Computed values

palladium diarsenide (PdAs2) (space group I4/mmm, No. 139) (under biaxial strain of -1.2% in the (001) plane) was studied in vdW-DF-cx (remark: without LO-TO splitting), where its maximum zone-center phonon frequency (no LO-TO splitting) equals 163 cm^-1.
defect chalcopyrite cadmium indium selenide (space group I-4, No. 82) was studied in GGA-PBEsol, where its single-crystal elastic constant C33 equals 42.94 GPa, its single-crystal elastic constant C44 equals 22.81 GPa, its Poisson's ratio (Hill) equals 0.274, its longitudinal sound speed in the polycrystalline material equals 2.998 km s⁻¹, its aggregate shear-wave velocity VS equals 1.672 km s⁻¹ and its ΘD (elastic) equals 182.1 K.